Simulation summary

Q: What does DFT (r2SCAN) give for La₉Al₃N₂ [P3̄m1]?
A: The Fermi-level DOS projected onto La 5d orbitals (per eV per La atom) is 0.73, the Fermi-level DOS projected onto La 4f orbitals (per eV per La atom) is 0.082, the Fermi-level DOS projected onto Al 3p orbitals (per eV per Al atom) is 0.20 and the Fermi-level DOS projected onto N 2p orbitals (per eV per N atom) is 0.047.

Q: What does DFT (r2SCAN) give for VFe₄Pd [F4̄3m]?
A: The μ_V is -2.34 Bohr magnetons, the μ_Fe is 2.73 Bohr magnetons and the μ_Pd is 0.26 Bohr magnetons.